DFT results

monoclinic Zr4V3CrGe4 (space group C2/m, no. 12), under 5 GPa | DFT-r2SCAN | maximum first-shell bond length around germanium 2.825 Å | volume change -2.915 %
hexagonal BaCd2 (space group P6/mmm, no. 191) | DFT (LDA) | cell volume per atom 28.6 Å3/atom
Rh4GaAlSn2 (space group Pmmm) | DFT (LDA) (remark: doubtful: it includes the strain energy of another functional's geometry) | heat of formation -0.55 eV/atom
monoclinic LiSbS (space group P2_1/m, no. 11) | DFT-PBEsol | compression modulus 31 GPa
ZrPt3Si2 (space group P6/mmm) | DFT-PBEsol | compression modulus 211 GPa
TiSi2-type RuAl2, -0.75% [010] uniaxial strain | DFT-HSE06 | cell volume per atom 13.6 Å3/atom
monoclinic Cd4MgBeS2Se4 (space group Cm, no. 8) | DD-RSH-CAM | calculated VBM–CBM gap 2.29 eV
orthorhombic V6Mo3ZnW2 (space group Immm, no. 71) | WC | electronic density of states near the Fermi level (within about 0.4 eV) 0.816 states/eV per atom